Computed values

Formula	Case	Functional	Remark	Eb per interface [meV Å⁻²]
4-layer stack of H-MoTe2 in AbA CaC AcA CbC stacking	stacking listed bottom to top, anions in uppercase	optB86b-vdW	not checked against measurements; sensitive to the choice of valence shells	25.29
a 5-layer stack of WSe2 in AbA BcB CbC BcB AbA stacking	sites lettered from the bottom, anions in capitals	rev-vdW-DF2	not checked against measurements; sensitive to the choice of valence shells	22.79